{"compound": "dissociation of IrFCl into IrF and Cl in the gas phase", "method": "PBE0-D3(BJ)//ωB97X-D3(BJ)", "remark": "not checked against measurements; includes a large, rough spin-orbit shift", "bond dissociation energy at 0 K [eV]": 4.15}
{"compound": "second transition state in the aqueous cleavage of the Si-N bond of Si(NH2)3-NHSiH3 (a cluster model of silicon nitride) by NH2OH (by its O)", "system": "3 further explicit waters, etchant at 1 mol/L, associative path; at this point: H transfer", "method": "ωB97M-V/SMD//B3LYP-D4", "Si-N Wiberg bond order (bond to the leaving group)": 0.56, "intrinsic atomic orbital charge on the central Si [e]": 1.72, "intrinsic atomic orbital charge on the leaving N [e]": -1.02}
{"compound": "HfO₂", "space_group": "Pca2₁", "system": "As interstitial (Asᵢ)", "method": "G₀W₀@r2SCAN + r2SCAN relaxation energies", "remark": "a lower state may be missing; not converged with the cell's size; an unsure finite-size correction; the host's gap may be too narrow; not checked against measurements", "transition level above valence band (+5/+3) [eV]": 1.89}
{"compound": "amorphous In-Ga-Zn oxide (In:Ga:Zn = 5:1:3)", "system": "O atom (bonded to 3 In and 1 Zn; 2.36 Å from the defect) at an O vacancy (charge +2; the missing O was bonded to 4 In; nearest metals In at 2.2 Å, In at 2.4 Å, In at 2.4 Å, In at 2.4 Å and Zn at 3.6 Å)", "method": "DFT (r2SCAN)", "remark": "such values missed their lab check; a learned potential made the glass; the sign means little, as η is near 1", "quadrupole coupling C_Q of ¹⁷O [MHz]": 2.89, "field-gradient asymmetry η": 0.90}
{"compound": "polar orthorhombic (Pca21) ZrO₂ with Y on 12.5% of the cation sites and Mo on 6.25% of the cation sites", "system": "stress-free, one SQS (Zr₂₆Y₄Mo₂O₆₄), homogeneous switching, polar layers become spacers and spacers become polar", "method": "r2SCAN+rVV10", "remark": "this method missed its lab check; real films switch at far lower fields", "intrinsic coercive field from the path's steepest slope (forward) [MV/cm]": 7.0, "intrinsic coercive field from the path's steepest slope (backward) [MV/cm]": 7.4}
{"compound": "diamond (C)", "system": "defect pair of the H interstitial and a vacancy (Hᵢ–V_C), charge -1, C3v symmetry, local vibrational mode: the 2nd highest of 2, a bend or wag of H across its bond to C, 2-fold degenerate", "method": "DFT (r2SCAN)", "share of the mode's kinetic energy (on the defect's H)": 0.62, "share of the mode's kinetic energy (on a C 1.07 Å from the defect's H)": 0.13, "share of the mode's kinetic energy (on a nearby C, the higher in share of 2 such)": 0.06, "share of the mode's kinetic energy (on a nearby C, the lower in share of 2 such)": 0.05}
{"compound": "Al(110) surface carrying 4.4 adsorbed hydrogen atoms per nm², with no termination before adsorption", "system": "reaction 1/2 H2(g) → H(surface), 0.90 nm^2 surface supercell", "method": "rev-vdW-DF2//r2SCAN+rVV10", "remark": "r2SCAN+rVV10 missed its lab check; a rebuilt layer, which a real surface needn't reach", "mean reaction energy (from zero up to this coverage) [eV]": 0.03, "mean reaction energy (from 2.2 per nm² up to this coverage) [eV]": 0.00}
{"compound": "SiO2 on Si(111)", "system": "Si atom (bonded to 4 O at 1.60 to 1.63 Å; 5.8 Å into the amorphous SiO2 from the interface) in a stack", "method": "hybrid DFT (HSE06)", "remark": "one small model of the interface", "intrinsic-atomic-orbital (IAO) charge of Si (ground state) [e]": 1.85}
{"compound": "the gas-phase reaction TeMe(NMe2) → TeMe + NMe2", "method": "a collision-limit estimate on PBE0-D3(BJ)", "remark": "not checked against measurements; spin-orbit coupling is treated only roughly", "log10 of an upper bound on the high-pressure rate constant in s⁻¹ (200 °C)": 1.0, "log10 of an upper bound on the high-pressure rate constant in s⁻¹ (300 °C)": 4.1, "log10 of an upper bound on the high-pressure rate constant in s⁻¹ (400 °C)": 6.3}
{"compound": "AlP", "space_group": "F-43m", "system": "Shockley partial with its Burgers vector at 90° to the dislocation line, Burgers vector 1/6⟨112⟩, line along ⟨110⟩, glide plane (111), core structure: glide set, with the single-period reconstruction, dipole array with cores 19 Å apart", "method": "DFT (r2SCAN)", "remark": "not checked against measurements; the cell has little or no gap, so it may not be converged", "smallest bond angle (at the Al core) [degrees]": 97, "largest bond angle (at the Al core) [degrees]": 136}
{"compound": "4H-SiC", "system": "Pt interstitial (Ptᵢ), global-minimum configuration found for each charge state", "method": "DD-r2SCAN", "remark": "not checked against measurements", "lowest principal value of the elastic dipole (positive if it expands the crystal) (charge +1, Fermi level at the valence band top) [eV]": 21.9, "middle principal value of the elastic dipole (positive if it expands the crystal) (charge +1, Fermi level at the valence band top) [eV]": 32.4, "highest principal value of the elastic dipole (positive if it expands the crystal) (charge +1, Fermi level at the valence band top) [eV]": 39.9}
{"compound": "wurtzite GaN", "system": "W interstitial (Wᵢ)", "method": "DFT (r2SCAN)", "distance from the W atom to its nearest neighbour, N (charge +5) [Å]": 1.79, "distance from the W atom to its nearest neighbour, N (charge +4) [Å]": 1.79, "distance from the W atom to its nearest neighbour, N (charge +2) [Å]": 1.97, "distance from the W atom to its nearest neighbour, N (charge 0) [Å]": 2.03}
{"compound": "amorphous form of InGaZnO₄", "system": "O atom (bonded to 1 In, 1 Ga and 2 Zn; 3.69 Å from the defect) at an O vacancy holding two H (charge +2; as one H on metal and a hydroxyl; the missing O was bonded to 2 In and 1 Ga; nearest metals Ga at 1.8 Å, In at 2.1 Å, In at 3.0 Å, Ga at 3.7 Å and Ga at 3.7 Å)", "method": "LAK on r2SCAN geometries", "remark": "such values missed their lab check; a learned potential made the glass", "quadrupole coupling C_Q of ¹⁷O [MHz]": -1.60}
{"compound": "the gas-phase dissociative ionization e⁻ + Al(MeCp)Me2 → AlMe2⁺ + MeCp + 2 e⁻", "method": "r2SCAN-D4//ωB97X-D3(BJ)", "remark": "not checked against measurements", "thermochemical threshold energy at 0 K [eV]": 9.42}
{"compound": "Ni(110) with a single Ni adatom", "method": "transition-state theory on RPBE", "remark": "the same calculation in r2SCAN+rVV10 missed its lab check on barriers; the prefactor is assumed, and may be tenfold off", "rate per path of exchange with a surface atom (25 °C) [s⁻¹]": 42000, "rate per path of exchange with a surface atom (100 °C) [s⁻¹]": 1.5e+06, "rate per path of exchange with a surface atom (250 °C) [s⁻¹]": 8.3e+07, "rate per path of exchange with a surface atom (400 °C) [s⁻¹]": 7.8e+08}
{"compound": "the gas-phase reaction LaCp3(NCMe) → LaCp3 + MeCN", "system": "NCMe: acetonitrile", "method": "PBE0-D3(BJ)", "remark": "not checked against measurements", "bond dissociation enthalpy at 298 K [kJ/mol]": 63.0, "reaction entropy at 298 K and 1 bar [J/(mol K)]": 131}
{"compound": "the gas-phase dissociative ionization e⁻ + HfCl3(NMe2) → HfCl3⁺ + NMe2 + 2 e⁻", "method": "B2GP-PLYP-D3(BJ)//ωB97X-D3(BJ)", "remark": "not checked against measurements", "thermochemical threshold energy at 0 K [eV]": 12.09}
{"compound": "the gas-phase ion-pair formation e⁻ + Mo(MeCp)(CO)(NO) → Mo(CO)(NO)⁺ + MeCp⁻ + e⁻", "method": "PBE0-D3(BJ)//ωB97X-D3(BJ)", "remark": "not checked against measurements; the double hybrid and the other functionals disagree", "thermochemical threshold energy at 0 K [eV]": 10.00}
{"compound": "HfZrO₄", "space_group": "Cmmm", "system": "Mg interstitial (Mgᵢ)", "method": "DFT (r2SCAN)", "distance from the Mg atom to its nearest neighbour, O (charge +1) [Å]": 1.91}
{"compound": "SiCl₄ + SiCl₂ → Si₂Cl₆ (insertion, gas phase)", "method": "transition-state theory with Eckart tunneling on PBE0-D3(BJ)//ωB97X-D3(BJ)", "remark": "the same calculation in ωB97M-V missed its lab check on rates; may be far slower at low pressure", "log10 of the rate constant in cm³ molecule⁻¹ s⁻¹ (100 °C, high-pressure limit)": -19.5, "log10 of the rate constant in cm³ molecule⁻¹ s⁻¹ (200 °C, high-pressure limit)": -18.5, "log10 of the rate constant in cm³ molecule⁻¹ s⁻¹ (300 °C, high-pressure limit)": -17.8, "log10 of the rate constant in cm³ molecule⁻¹ s⁻¹ (400 °C, high-pressure limit)": -17.3}
{"compound": "amorphous phase of In-Ga-Zn-O with 1:1:4 cation stoichiometry", "system": "In atom (bonded to 5 O at 2.06 to 2.38 Å), non-defective cell, melt-quench realization 1", "method": "DFT (r2SCAN)", "remark": "such values missed their lab check, which had only other elements; a learned potential made the glass", "quadrupole coupling C_Q of ¹¹⁵In [MHz]": 156, "field-gradient asymmetry η": 0.27}
{"compound": "Si substituting for Mo at the coincidence interface of tetragonal MoSi2(110) with N-terminated wurtzite AlN(000-1)", "system": "one antisite atom per 0.71 nm², matched at 4:9 surface cells, rotated by 0.1°, AlN strained by -2.8% and -3.1%", "method": "DFT (r2SCAN)", "remark": "this method missed its lab check; an idealized interface, with no sites tried inside the AlN; the conductor would break within itself first; the fracture surfaces are metastable", "Rice-Wang change in the work of separation per antisite atom (negative if embrittling) (antisite atom on the MoSi2 fracture surface) [eV]": -1.97, "change in the work of separation per area (antisite atom on the MoSi2 fracture surface) [J/m²]": -0.45}
{"compound": "NH₂/NH₃-terminated AlN(0001) (75%/25% of top-layer Al sites) after N-H* + MoO₂Cl₂ → N-MoO₂Cl* + HCl", "system": "reaction MoO2Cl* + H2 → MoHOCl(OH)*, A = 1.00 nm², P = 10 Pa", "method": "transition-state theory on HSE06-D3(BJ)//r2SCAN+rVV10", "remark": "not checked against measurements; the polar slab has an unscreened field; the precursor's own reaction is doubtful; the product can fall back, so it assumes a further step that takes 1 s; the reference surface relaxed to a lower form; with estimated vibrations", "log10 of the net rate per site in s⁻¹, ignoring competing reactions (150 °C)": -20.8, "log10 of the net rate per site in s⁻¹, ignoring competing reactions (250 °C)": -19.2, "log10 of the net rate per site in s⁻¹, ignoring competing reactions (350 °C)": -18.1, "log10 of the net rate per site in s⁻¹, ignoring competing reactions (450 °C)": -17.4}
{"compound": "the aqueous cleavage of the Si-O bond of Si(OSiH3)(OH)2-OSiH3 (a cluster model of SiO2) by NH2OH (by its O)", "system": "3 further explicit waters, etchant at 1 mol/L, associative path", "method": "LC-ωPBE-D3(BJ)/SMD//B3LYP-D4", "remark": "this method missed its lab check; the change with temperature is unreliable", "log10 of the Eyring rate per bond in s⁻¹ (80 °C, 1 mol/L of etchant)": -2.2}
{"compound": "fluorine-terminated (101) surface of α-cristobalite SiO₂ with 4.9 F atoms/nm²", "system": "N atom (bonded to 2 C, and to Si of the surface) of intact adsorbed pyridine, at a coverage of 0.61/nm²", "method": "HSE06 ΔSCF on r2SCAN+rVV10 geometries", "remark": "not checked against measurements", "core-level N 1s binding-energy shift (relative to N bonded to 2 C in gaseous pyridine) [eV]": 1.78}
{"compound": "reaction Al(N(CH3)2)2(dmap)* → Al(N(CH3)2)(dmap)* + N(CH3)2* on Al/Ni-terminated NiAl(110)", "system": "dmap: 1-dimethylamino-2-propoxide", "method": "r2SCAN+rVV10//rev-vdW-DF2", "remark": "this method puts whole depositions too far uphill", "reaction energy (each species adsorbed separately) [eV]": 0.08}
{"compound": "third saddle point along the reaction coordinate for In–P cleavage by HF₂⁻ in water (InP modeled as an In(OH)₂(H₂O)-PH₂ cluster)", "system": "3 further explicit waters, etchant at 1 mol/L, a path on which the metal first binds the new group; at this point: In-P breaks", "method": "B3LYP-D4/C-PCM", "In-P distance (bond to the leaving group) [Å]": 3.668, "magnitude of the imaginary frequency [cm-1]": 39}
{"compound": "TiRuSi", "space_group": "Ima2", "system": "r2SCAN-relaxed structure, c < a < b", "method": "r2SCAN+SOC + Boltzmann transport with a constant relaxation time", "remark": "the same calculation in r2SCAN missed its lab check on Hall coefficients for a constant mean free path; a component's sign depends on the scattering that is assumed; so anisotropic that a polycrystal's value can lie far from the mean", "ordinary weak-field Hall coefficient at 295 K (negative if electron-like) (field along a) [×10⁻¹⁰ m³/C]": -4.07, "ordinary weak-field Hall coefficient at 295 K (negative if electron-like) (field along b) [×10⁻¹⁰ m³/C]": 8.10, "ordinary weak-field Hall coefficient at 295 K (negative if electron-like) (field along c) [×10⁻¹⁰ m³/C]": -4.98, "ordinary weak-field Hall coefficient at 295 K (negative if electron-like) (averaged over directions) [×10⁻¹⁰ m³/C]": -0.315}
{"compound": "the aqueous cleavage of the Si-H bond of Si(OSiH3)3-H (a cluster model of silicon's native oxide) by water (helped by H3PO4)", "system": "3 further explicit waters, etchant at 1 mol/L, an alternative to the lowest path found, associative path", "method": "ωB97M-V/SMD//B3LYP-D4", "remark": "this method missed its lab check", "Gibbs energy barrier at 25 °C (largest rise from the reactants or any minimum reached first) [kJ/mol]": 118.3}
{"compound": "hydroxylated m-ZrO₂(-111) with 4.5 × 10¹⁴ bridging OH/cm²", "system": "reaction O-H* + Ru(dmbd)(CO)3 → O-Ru(CO)3(dmbd·H)* (Ru(dmbd)(CO)3 = tricarbonyl(2,3-dimethylbutadiene)ruthenium), A = 1.33 nm², P = 10 Pa", "method": "transition-state theory on rev-vdW-DF2//r2SCAN+rVV10", "remark": "this method missed its lab check on sticking probabilities; a higher saddle may lie on the way; a lower path may exist; the product can fall back, so it assumes a further step that takes 1 s; with estimated vibrations", "log10 of the net rate per site in s⁻¹, ignoring competing reactions (150 °C)": -13.8, "log10 of the net rate per site in s⁻¹, ignoring competing reactions (250 °C)": -14.1, "log10 of the net rate per site in s⁻¹, ignoring competing reactions (350 °C)": -14.4, "log10 of the net rate per site in s⁻¹, ignoring competing reactions (450 °C)": -14.7}
{"compound": "Ca–Ga pair (neutral atoms, isolated)", "system": "lowest-energy state found, zero impact parameter, as a function of c.m. collision energy", "method": "scalar-relativistic Hartree-Fock", "remark": "not checked against measurements", "distance of closest approach (at 1 eV) [Å]": 2.354, "distance of closest approach (at 3 eV) [Å]": 2.052, "distance of closest approach (at 10 eV) [Å]": 1.669, "distance of closest approach (at 30 eV) [Å]": 1.330, "distance of closest approach (at 100 eV) [Å]": 1.006, "distance of closest approach (at 300 eV) [Å]": 0.738}
{"compound": "ScAl₇N₈", "space_group": "Cm", "system": "Ni dopant on an Al site (Ni_Al), ordered alloy, Wyckoff position 2a, neighbors: 4 N, mean distance 1.91 Å, optimal growth conditions for incorporation on this site, element-referenced chemical potentials Ni: 0 eV, Al: -2.23 eV", "method": "r2SCAN with HSE06 band edges", "remark": "the host itself is unstable; the chemical potentials are unsure; not checked against measurements", "formation energy with Fermi level at valence band top (charge +2) [eV]": 1.41, "formation energy with Fermi level at valence band top (charge +1) [eV]": 1.81, "formation energy with Fermi level at valence band top (charge 0) [eV]": 2.62, "formation energy with Fermi level at valence band top (charge -1) [eV]": 5.10, "formation energy with Fermi level at valence band top (charge -2) [eV]": 9.56, "formation energy with Fermi level in mid gap [eV]": 2.43}